Calculated properties

Calculations on thorium(IV) carbide (131) (Cmcm) with DFT (r2SCAN) yield a surface energy of 1.01 J/m².
Calculations on BiYSr2Se5 (P4/mmm) with DFT (r2SCAN) yield a net magnetic moment of 0.00 μB per atom.
Calculations on ferrous molybdate (I4_1md) with hybrid DFT (HSE06) yield a mean altermagnetic splitting in HSE06 of 0.132 eV.
With DFT (r2SCAN), we obtain for W2Be2C3 (R-3m) a volume of 8.7 Å³ per atom.
With DFT (r2SCAN), we obtain for VZrTbO6 (P4/nmm) (remark: 4f levels left out) a calculated band gap of 1.15 eV.
With DFT (r2SCAN), we obtain for Pd3CoS (R-3c) a density of 9.65 g/cm³, an energy above competing phases of 95 meV/atom, a cohesive energy of 4.12 eV/atom and a states at Fermi level of 0.45 per eV per atom.
Calculations on Y3O5 (P63/mcm) with DFT (r2SCAN) yield a net magnetic moment of 0.00 μB per atom.
Calculations on Au2VSb (Pmma) with r²SCAN+rVV10 (remark: the magnetic order is undecided) yield a net magnetic moment of 0.07 μB per atom.
With DFT (r2SCAN), we obtain for K4FeTe3 (P213) a density of 3.18 g/cm³, an energy above competing phases of 39 meV/atom and a cohesive energy of 2.82 eV/atom.
Calculations on carbon dioxide (P4_2/mnm) with r²SCAN+rVV10 yield a formation energy of -1.38 eV per atom.
Calculations on Os2Zr5B8 (Immm) with DFT (r2SCAN) yield a bulk modulus of 242 GPa.
With DFT (r2SCAN), we obtain for YVGe (I4/mmm) a bulk modulus of 88 GPa.